Computed values

When an ordered alloy with Li on 1 of 16 Mo sites in molybdenum (Mo) (space group #229) (neutral Mo₁₅Li supercell, space group Pm-3m, uniaxial tension along [100], transverse stresses relaxed) is calculated with r2SCAN, the lateral strain normal to both the tensile axis and [010] at 13.9% elongation is -3.8 %, the lateral strain normal to both the tensile axis and [010] at 15% elongation is -4.2 %, the lateral strain normal to both the tensile axis and [010] at 16.2% elongation is -4.7 % and the lateral strain normal to both the tensile axis and [010] at 17.5% elongation is -5.3 %. We ran r2SCAN on aluminum nitride (AlN) (space group #216) ([100] tensile deformation with full transverse and shear relaxation) and found that its ε_trans along [010] at ε_axial = +15% is -3.6 %, its ε_trans along [010] at ε_axial = +17.5% is -3.9 % and its ε_trans along [010] at ε_axial = +20% is -4.2 %. When NiAl (space group Pm-3m) (in tension along [210], other stresses relaxed) is calculated with r2SCAN (remark: past the first instability in r2SCAN), the lateral strain normal to both the tensile axis and [001] at 30% elongation is -7.2 %, the lateral strain normal to both the tensile axis and [001] at 32.5% elongation is -7.8 %, the lateral strain normal to both the tensile axis and [001] at 35% elongation is -8.4 %, the lateral strain normal to both the tensile axis and [001] at 37.5% elongation is -9.0 %, the lateral strain normal to both the tensile axis and [001] at 40% elongation is -9.6 % and the lateral strain normal to both the tensile axis and [001] at 42.5% elongation is -10.2 %. We ran r2SCAN on rhodium (Rh) (space group #225) (under [110] uniaxial compressive stress) (remark: past the first instability in r2SCAN) and found that its lateral strain normal to both the load axis and [001] at 12% axial compression is 1.0 %, its lateral strain normal to both the load axis and [001] at 14% axial compression is 0.9 %, its lateral strain normal to both the load axis and [001] at 16% axial compression is 0.2 %, its lateral strain normal to both the load axis and [001] at 17.3% axial compression is 0.8 %, its lateral strain normal to both the load axis and [001] at 18% axial compression is 1.2 % and its lateral strain normal to both the load axis and [001] at 18.5% axial compression is 1.7 %.